r2SCAN+rVV10 predicts that the cubic InP(110)/orthorhombic AlInN2(100) [wurtzite (11-20)] interface has an ideal work of separation (W_sep) of 1.37 J/m², a minimum distance across the interface d_min of 1.73 angstrom and an interface dipole (ID) of 0.72 eV.
r2SCAN with HSE06 band edges predicts that Hf2Si in contact with Si(111), with interfacial In (remark: this method failed its lab check) has an electron Schottky barrier of 0.54 eV and a hole Schottky barrier of 0.58 eV.
r2SCAN+rVV10 gives Fm-3m Co2MnSi(110) on F-43m SiC(110) (remark: this method failed a lab check: work of separation) an ideal work of separation (W_sep) of 2.89 J/m².
r2SCAN+rVV10 predicts that the tetragonal MoSi2(101)/rhombohedral Sb2Te3(0001) interface (remark: this method failed a lab check: work of separation) has an ideal work of separation (W_sep) of 0.81 J/m².
r2SCAN+rVV10 gives the orthorhombic antiperovskite Ca3AsN(110)/zircon-type HfSiO4(100) interface an ideal work of separation (W_sep) of 1.01 J/m², a minimum distance across the interface d_min of 2.37 angstrom and an interface dipole (ID) of -0.97 eV.
DFT (r2SCAN) gives ZrNi2Si2 in contact with AlP(110) a specific interfacial energy of 1.16 J/m².
r2SCAN+rVV10 with HSE06 band edges predicts that P21/m Bi2In4S9(100) on Pnma Na2S5(011) has an E_v(film) - E_v(substrate) of -1.79 eV and an E_c(film) - E_c(substrate) of -2.26 eV.
r2SCAN+rVV10 with HSE06 band edges predicts that I41/amd Mo2N(100) on Pnma GeSe(100) (remark: this method failed a lab check: a barrier's change between two metals on one substrate) has an electron Schottky barrier of 0.41 eV and a hole Schottky barrier of 0.92 eV.
r2SCAN+rVV10 predicts that the tetragonal LaOF(001)/loellingite FeAs2(101) interface has an ideal work of separation (W_sep) of 0.93 J/m², a minimum distance across the interface d_min of 2.05 angstrom and an interface dipole (ID) of -0.03 eV.
r2SCAN with HSE06 band edges gives Mo3P in contact with 3C-SiC(110) (remark: this method failed its lab check) an electron Schottky barrier of 0.57 eV and a hole Schottky barrier of 1.65 eV.
r2SCAN+rVV10 predicts that the monoclinic MoO2(10-1)/hexagonal AlN(11-20) interface has a minimum distance across the interface d_min of 1.75 angstrom and an interface dipole (ID) of 1.60 eV.
r2SCAN with hybrid band edges gives amorphous B0.8La0.2O1.5 on GaN (remark: a learned potential made the glass) a valence band offset (VBO, hole barrier) of 1.448 eV.
r2SCAN with HSE06 band edges predicts that SiO2 with an Ir3Ru metal gate (remark: a learned potential made the glass; doubtful) has a hole Schottky barrier of 4.584 eV.
r2SCAN+rVV10 predicts that the CsCl-type TlCl(110)/X1-La2SiO5(010) interface has an ideal work of separation (W_sep) of 0.79 J/m², a minimum distance across the interface d_min of 2.42 angstrom and an interface dipole (ID) of 0.30 eV.
r2SCAN+rVV10 predicts that the cubic Ca3SnO(100)/trigonal BaMg2Bi2(10-11) interface has an ideal work of separation (W_sep) of 0.91 J/m², a minimum distance across the interface d_min of 2.66 angstrom and an interface dipole (ID) of -1.05 eV.
DFT (r2SCAN) predicts that RuGa on 4H-SiC(000-1) has a specific interfacial energy of 1.57 J/m².
r2SCAN+rVV10 predicts that the cubic TaC(100)/pyrite-type PtAs2(100) interface (remark: this method failed a lab check: work of separation) has an ideal work of separation (W_sep) of 1.87 J/m².
DFT (r2SCAN) predicts that crystalline MoNi on amorphous HfO2 (remark: a learned potential made the glass; this method failed its lab check) has an effective work function (EWF) of 4.220 eV.
r2SCAN with HSE06 band edges gives VH2 on GaN(10-10) (remark: this method failed its lab check) an electron Schottky barrier of 0.85 eV and a hole Schottky barrier of 2.30 eV.
r2SCAN+rVV10 gives the monoclinic Ta2O5(100)/tetragonal SnO2(101) interface an ideal work of separation (W_sep) of 3.35 J/m², a minimum distance across the interface d_min of 2.07 angstrom and an interface dipole (ID) of 0.09 eV.
r2SCAN+rVV10 predicts that P63/mmc Nb4AlC3(0001) on Cmce BaSiN2(010) has a minimum distance across the interface d_min of 3.52 angstrom and an interface dipole (ID) of 2.72 eV.
r2SCAN+rVV10 predicts that the cubic Co2MnSi(110)/fluorite-type NiSi2(110) interface has an ideal work of separation (W_sep) of 4.17 J/m², a minimum distance across the interface d_min of 2.27 angstrom and a contact potential difference Φ(film) − Φ(substrate) of 0.05 eV.
r2SCAN+rVV10 with HSE06 band edges gives ferroelectric orthorhombic HfO2(100)/orthorhombic GeS(001) an E_v(film) - E_v(substrate) of -2.86 eV and an E_c(film) - E_c(substrate) of 1.49 eV.
r2SCAN+rVV10 predicts that the cubic RuAl(110)/rhombohedral MgPdF6(01-12) interface has a minimum distance across the interface d_min of 1.74 angstrom and an interface dipole (ID) of -2.84 eV.